Simulation summary

Crystal & Space group & Functional & Result \\
\hline
RhAgZn$_{2}$ & P4/mmm & r²SCAN & ρλ along the worst axis 13.0 ×10⁻¹⁶ Ω m² \\
Ti3CTe3 & P21/m & r²SCAN & ρλ along the worst axis 554 ×10⁻¹⁶ Ω m² \\
Hf4Te5S & C2/m & r²SCAN+rVV10 & ρλ along the worst axis 311 ×10⁻¹⁶ Ω m² \\
SmRh$_{3}$ & P6$_{3}$/mmc & r²SCAN & ρλ along the worst axis 16.0 ×10⁻¹⁶ Ω m² \\
Mg$_{2}$NiSi & P6$_{3}$/mmc & r²SCAN & ρλ along the worst axis 20.2 ×10⁻¹⁶ Ω m² \\
LaAuAsO & P4/nmm & r²SCAN & ρλ along the worst axis 43.0 ×10⁻¹⁶ Ω m² \\
Y$_{3}$RuZn$_{2}$ & P4/mmm & r²SCAN & ρλ along the worst axis 14.2 ×10⁻¹⁶ Ω m² \\
YPd$_{8}$Cu$_{4}$ & I4/mmm & r²SCAN & ρλ along the worst axis 18.3 ×10⁻¹⁶ Ω m² \\
La$_{2}$RhIr & Amm2 & r²SCAN & ρλ along the worst axis 56.7 ×10⁻¹⁶ Ω m² \\
HfVB$_{3}$ & Cmcm & r²SCAN & ρλ along the worst axis 27.6 ×10⁻¹⁶ Ω m² \\
Ba$_{2}$Ni$_{2}$Ir & R$\bar{3}$m & r²SCAN+rVV10 & ρλ along the worst axis 112 ×10⁻¹⁶ Ω m² \\
Au$_{8}$Zn$_{2}$Ge & Cm & r²SCAN & ρλ along the worst axis 20.2 ×10⁻¹⁶ Ω m² \\
Rh$_{5}$IrZn$_{4}$ & P4/mmm & r²SCAN & ρλ along the worst axis 31.4 ×10⁻¹⁶ Ω m² \\
Zr$_{6}$PdBi$_{2}$ & P$\bar{6}$2m & r²SCAN & ρλ along the worst axis 62.2 ×10⁻¹⁶ Ω m² \\
Ta3NbGa2C2 & P3m1 & r²SCAN & ρλ along the worst axis 34.4 ×10⁻¹⁶ Ω m² \\
La2Ni5C3 & P4/mbm & r²SCAN & ρλ along the worst axis 79.0 ×10⁻¹⁶ Ω m² \\
Rh$_{2}$PtGa$_{3}$ & P$\bar{3}$m1 & r²SCAN & ρλ along the worst axis 12.1 ×10⁻¹⁶ Ω m²; spin polarization of the current 6 % \\
SrTaRuAs2 & I-4m2 & r²SCAN & ρλ along the worst axis 87.0 ×10⁻¹⁶ Ω m² \\
Ni5Rh2Pt2 & C2/m & r²SCAN & ρλ along the worst axis 9.89 ×10⁻¹⁶ Ω m²; spin polarization of the current 35 % \\
V$_{2}$Cr$_{2}$Mn & Cmcm & r²SCAN & ρλ along the worst axis 53.7 ×10⁻¹⁶ Ω m² \\
Zr$_{5}$NbN$_{6}$ & C2/m & r²SCAN & ρλ along the worst axis 10.5 ×10⁻¹⁶ Ω m² \\
CaPt$_{2}$SnSb & P2$_{1}$/m & r²SCAN & ρλ along the worst axis 23.7 ×10⁻¹⁶ Ω m² \\
TiBi & P4/nmm & r²SCAN+rVV10 & ρλ along the worst axis 72.6 ×10⁻¹⁶ Ω m² \\
BiCr2GeO8 & Cmmm & r²SCAN+U & ρλ along the worst axis 137 ×10⁻¹⁶ Ω m²; spin polarization of the current 100 % \\